First-principles data

Sr-Sn compound Sr₅Sn₃ [P6₃/mcm], wavelength: 633, thickness: 10
functional: DFT (r2SCAN)
least plasma energy over polarisations: 0.47 eV
ratio of the second-greatest to the greatest of the three principal plasma energies: 0.47
reflectance at 633 nm: 43 %
plasmonic quality −ε1/ε2 at 633 nm: 0.00
lightness L*: 72
redness a*: -5

Cr3Si-type Ti₃Pt
functional: G0W0 from r2SCAN
lifetime of electrons at 2 eV by G0W0: 3.8 fs
inelastic mean free path of electrons at 2 eV by G0W0: 1.0 nm
inelastic mean free path of electrons at 5 eV by G0W0: 0.4 nm
lifetime of holes at 2 eV by G0W0: 2.4 fs
inelastic mean free path of holes at 2 eV by G0W0: 0.8 nm

gallium aluminum nitride GaAl₂N₃ [Cm]
functional: first-order quasi-harmonic phonons in HSE06 (with r2SCAN's k-mesh correction)
volume at 300 K with vibrations by HSE06: 10.80 Å³ per atom
share of the positive part of the expansion at 300 K that modes with a negative Grüneisen parameter cancel, by HSE06: 1 %

ordered MgTe₀.₂₅Se₀.₅S₀.₂₅ [P4̄m2]
functional: TASK
theoretical band gap: 4.0 eV

Er-Cu-Cd compound Er₂CuCd [Fm3̄m]
functional: DFT (r2SCAN)
shear modulus: 28 GPa
Young's modulus: 74 GPa

Bi5Zr2O12 [C2/m]
functional: DFT (r2SCAN)
formation energy: -1.9 eV/atom

Y-Mn-Bi compound Y₆MnBi₂ [P6̄2m]
functional: r2SCAN+rVV10
density: 6.43 g/cm³
energy above competing phases: -48 meV/atom
cohesive energy: 4.43 eV/atom
states at Fermi level: 0.31 per eV per atom

yttrium copper sulfide Y₂CuS [Cmcm]
functional: DFT (r2SCAN)
shear modulus: 39 GPa
Young's modulus: 102 GPa

silver mercury aluminum telluride AgHg₂AlTe₄ [I4̄2m]
functional: DFT (r2SCAN)
magnetic moment: 0.0 μB/atom

yttrium gold oxide Y₃AuO [Cmcm]
functional: r2SCAN+rVV10
density: 7.59 g/cm³
energy above competing phases: 44 meV/atom
cohesive energy: 5.62 eV/atom
states at Fermi level: 0.78 per eV per atom

Fe-Bi compound FeBi₂ [I4/mcm]
functional: DFT (r2SCAN)
largest atomic moment: 3.00 μB
magnetisation: 0.00 T
size of the spin polarisation at Fermi level: 0.00 %
lead of parallel spins over the best other order: -24 meV per magnetic atom

defect chalcopyrite CdAl₂Te₄
functional: HSEsol
volume: 32 Å³/atom

hafnium iridium nitride Hf₂IrN₂ [I4/mmm], (110) surface plane
functional: DFT (r2SCAN)
surface energy: 1.7 J/m2

scandium telluride ScTe₅ [Cmcm]
functional: vdW-DF-cx
formation energy: -0.5 eV/atom

rubidium bismuth selenide RbBi₄Se₇ [C2/m]
functional: hybrid DFT (HSE06)
theoretical least direct gap: 1.44 eV

Sc5AsS5 [C2/m]
functional: DFT (r2SCAN)
density: 3.52 g/cm³
energy above competing phases: 10 meV/atom
cohesive energy: 5.51 eV/atom
states at Fermi level: 0.31 per eV per atom